dizirconium silicide (Zr₂Si) in I4/mmm by r²SCAN → R(450 nm) 49 %, R(550 nm) 55 %, R(633 nm) 56 %, R(650 nm) 56 %
Pr₂MgGe₂ in P4/mbm by r²SCAN → R(450 nm) 47 %, R(550 nm) 48 %, R(633 nm) 47 %, R(650 nm) 47 %
Ca₃YZr₂As₆ in C2/m by r²SCAN → R(450 nm) 27 %, R(550 nm) 42 %, R(633 nm) 42 %, R(650 nm) 42 %
V₄GaC₃ in P6₃/mmc by r²SCAN → R(450 nm) 50 %, R(550 nm) 53 %, R(633 nm) 58 %, R(650 nm) 58 %
La2Ni2Al in C2/c by r²SCAN → R(450 nm) 58 %, R(550 nm) 56 %, R(633 nm) 57 %, R(650 nm) 57 %
VCuSb in P4/nmm by r²SCAN → R(450 nm) 49 %, R(550 nm) 47 %, R(633 nm) 48 %, R(650 nm) 49 %
Np₂Se₅ in P4₂/nmc by r²SCAN → R(450 nm) 27 %, R(550 nm) 26 %, R(633 nm) 41 %, R(650 nm) 44 %
PdPt14Sb in Cmmm by r²SCAN → R(450 nm) 65 %, R(550 nm) 71 %, R(633 nm) 75 %, R(650 nm) 76 %
Ag₅TeO₆ in C2/m by r²SCAN → R(450 nm) 16 %, R(550 nm) 17 %, R(633 nm) 16 %, R(650 nm) 15 %
YbCu₂ in Imma by r²SCAN → R(450 nm) 58 %, R(550 nm) 63 %, R(633 nm) 63 %, R(650 nm) 64 %
PtAu in R-3m by r²SCAN → R(450 nm) 59 %, R(550 nm) 65 %, R(633 nm) 66 %, R(650 nm) 66 %
Ca₂Rh₅Ga₄ in Fmmm by r²SCAN → R(450 nm) 48 %, R(550 nm) 53 %, R(633 nm) 56 %, R(650 nm) 58 %
HfMn₄Sn in F4̄3m by r²SCAN → R(450 nm) 53 %, R(550 nm) 58 %, R(633 nm) 58 %, R(650 nm) 58 %
α2-Au₃Zn by r²SCAN → R(450 nm) 59 %, R(550 nm) 65 %, R(633 nm) 81 %, R(650 nm) 83 %
La₂Ni₄In₃ in Cmce by r²SCAN → R(450 nm) 49 %, R(550 nm) 49 %, R(633 nm) 50 %, R(650 nm) 50 %
SrYGe₃ in Cmcm by r²SCAN → R(450 nm) 41 %, R(550 nm) 43 %, R(633 nm) 44 %, R(650 nm) 44 %
La2Cu4AgSn3 in P-4m2 by r²SCAN → R(450 nm) 47 %, R(550 nm) 50 %, R(633 nm) 51 %, R(650 nm) 51 %
BaSr₂Ag₂ in P2₁/m by r²SCAN → R(450 nm) 50 %, R(550 nm) 61 %, R(633 nm) 64 %, R(650 nm) 64 %
Y₃ScS₄ in Cmmm by r²SCAN → R(450 nm) 36 %, R(550 nm) 75 %, R(633 nm) 85 %, R(650 nm) 86 %
Mg2Zr2Ag in I4/mmm by r²SCAN → R(450 nm) 65 %, R(550 nm) 59 %, R(633 nm) 66 %, R(650 nm) 66 %
Zr₅Ru₄Pd in P4/mmm by r²SCAN → R(450 nm) 45 %, R(550 nm) 48 %, R(633 nm) 53 %, R(650 nm) 54 %
Ca₄Cu₃Ga in Pmm2 by r²SCAN → R(450 nm) 55 %, R(550 nm) 66 %, R(633 nm) 68 %, R(650 nm) 69 %
Mg7Ga4 in P-6m2 by r²SCAN → R(450 nm) 75 %, R(550 nm) 76 %, R(633 nm) 72 %, R(650 nm) 71 %
Mg₃AuZn₂ in P4/mmm by r²SCAN → R(450 nm) 84 %, R(550 nm) 86 %, R(633 nm) 88 %, R(650 nm) 88 %
Ni₉AlSb₂ in P4/mmm by r²SCAN → R(450 nm) 52 %, R(550 nm) 64 %, R(633 nm) 68 %, R(650 nm) 69 %
NiIrZnIn in F-43m by r²SCAN → R(450 nm) 51 %, R(550 nm) 54 %, R(633 nm) 57 %, R(650 nm) 57 %
Sc2MgPt9 in P4/mmm by r²SCAN → R(450 nm) 69 %, R(550 nm) 60 %, R(633 nm) 54 %, R(650 nm) 53 %
Cs₂Au₃Sb₄ in Fmmm by r2SCAN+rVV10 → R(450 nm) 42 %, R(550 nm) 42 %, R(633 nm) 38 %, R(650 nm) 37 %
Y₂Zn₁₂Al₅ in R3̄m by r²SCAN → R(450 nm) 71 %, R(550 nm) 70 %, R(633 nm) 69 %, R(650 nm) 69 %
BaMg₄Au in Pmma by r²SCAN → R(450 nm) 64 %, R(550 nm) 67 %, R(633 nm) 67 %, R(650 nm) 67 %
ordered Zr₀.₈Ti₀.₂Ru in P4/mmm by r²SCAN → R(450 nm) 52 %, R(550 nm) 53 %, R(633 nm) 54 %, R(650 nm) 54 %
Y₄AuZn₃ in P4/mmm by r²SCAN → R(450 nm) 45 %, R(550 nm) 47 %, R(633 nm) 50 %, R(650 nm) 51 %